adsorbate-free TiN(100) versus a-Si₃N₄ with coverages of 4.3 NH₂ nm⁻² and 4.3 NH nm⁻², initial uptake of TiCl4 after the inhibitor acetic acid (100 Pa; a layer with a one-molecule gap in each cell wherever it stays), precursor gas at 10 Pa / transition-state theory on rev-vdW-DF2//r2SCAN+rVV10 (no better than guessing on published processes) (remark: this method missed its lab check on sticking probabilities; first steps on ideal surfaces, not a film's selectivity; one patch of a glass that a learned potential made; the limits are for a further step that takes 1 s or no time; the slab has a lower form; this approach missed its lab check on selectivity; uptake on TiN(100) is rough) / lower end of the estimated range of log10 of the TiN(100) versus Si₃N₄ uptake-rate ratio at 150 °C: -7.2 / lower end of the estimated range of log10 of the TiN(100) versus Si₃N₄ uptake-rate ratio at 250 °C: -4.3 / lower end of the estimated range of log10 of the TiN(100) versus Si₃N₄ uptake-rate ratio at 350 °C: -5.7 / upper bound on log10(r_TiN(100)/r_Si₃N₄) at 150 °C: 5.0 / upper bound on log10(r_TiN(100)/r_Si₃N₄) at 250 °C: 4.9 / upper bound on log10(r_TiN(100)/r_Si₃N₄) at 350 °C: 4.7